Simulation summary

[r2SCAN+rVV10] amorphous SiOC (9 at.% C, no H, modeled as Si42C10O64), reaction Si-O + HBr → Si-Br + H-O of one molecule with one Si-O bond, in the cleavage product of one 1.65 Å bond selected for a low saddle-point energy, between the attacked Si (bonded to 3 O, 1 C) and the leaving O (bonded to 2 Si, bond angle 92°) (remark: the glass is a bond-switching model): internuclear distance r between the attacked silicon and the leaving oxygen = 2.71 Å, d(Si–Br) between the attacked atom and the Br from the molecule = 2.24 Å, Br–H distance (Br from the molecule, H the transferred atom) = 2.76 Å, distance of the transferred hydrogen atom from the leaving oxygen atom = 0.96 Å
[r2SCAN + T-matrix] C (carbon) [Fd-3m, no. 227], N_i, electrically neutral, paramagnetic with 1 unpaired e⁻ (remark: not checked against measurements; leaves out scattering by the defect's spin or reorientation): lowest frequency of resonant phonon scattering, identified from phase shifts, sharp or broad = 11 THz
[HSE06] alpha-quartz silica, (S_O + F_i) complex, charge-state-specific ground-state geometry (remark: the supercell may bias an open shell's anisotropy; not checked against measurements): CTL (0/-1) referenced to the valence band edge, cell volume changed hydrostatically by -1.5% = 3.706 eV, CTL (0/-1) referenced to the valence band edge, cell volume changed hydrostatically by +1.5% = 3.692 eV, (0/-1) charge transition level above the VBM at -2% biaxial strain in the (001) plane = 3.678 eV, thermodynamic transition level (0/-1) relative to the valence band maximum, uniaxial stress along [100] giving -1% strain, energetically preferred orientation = 3.703 eV, thermodynamic transition level (0/-1) relative to the valence band maximum, uniaxial stress along [100] giving +1% strain, energetically preferred orientation = 3.685 eV
[ωB97M-V/SMD//B3LYP-D4] third transition state in the aqueous cleavage of the Si-Si bond of Si(SiH3)2F-SiH3 (a cluster model of silicon) by water (helped by H3PO4), 3 further explicit waters, etchant at 1 mol/L, associative path; at this point: 2 H transfers: partial charge on the central Si from IAO population analysis = 1.07 e, IAO atomic charge on the departing Si atom = -0.07 e
[PBEsol] clean Si(001)-(2×1) surface, band of the scissor of GeH2 bonded to two Ge (mixed with the scissor of GeH2 bonded to Ge; one mode per cell) at the reacting site after the step Ge2H6(g) → Ge2H5* + H* (at neighbouring atoms of two dimers in one row (bare Si and bare Ge)), 2.4 nm² supercell (remark: not checked against measurements; the product may have lower forms): infrared intensity per cell for polarization perpendicular to the surface = 36 km/mol
[r2SCAN] Al grain boundary diffusion along the Σ9 (114)[1-10] symmetric tilt boundary in fcc Cu (remark: this method missed its lab check): Em(Al_Cu–V_Cu) along [1-10] = 0.67 eV, Em(Al_Cu–V_Cu) along [22-1] = 0.75 eV, migration energy of the Al interstitial or interstitialcy along [1-10] = 0.54 eV
[rev-vdW-DF2] bare Ir(111), band of the antisymmetric deformation of CH3 bonded to N (the lower in wavenumber of 2 such; 2 modes per cell) at the reacting site before the step SiMe3* → SiMe2* + Me* (earlier: SiMe3(NMe2) dissociates at its bond to NMe2), 1.0 nm² cell (remark: not checked against measurements): infrared intensity per cell for polarization perpendicular to the surface = 0.4 km/mol
[DD-r2SCAN] ferroelectric orthorhombic hafnia, (Y_Hf + H_i) complex, charge-state-specific ground-state geometry (remark: not checked against measurements): charge-state transition level (+1/0) referenced to the VBM = 0.86 eV, pressure derivative of the (+1/0) level position above the valence-band maximum = -5 meV/GPa, rate of change with pressure of EC − ET for the (+1/0) level = 17 meV/GPa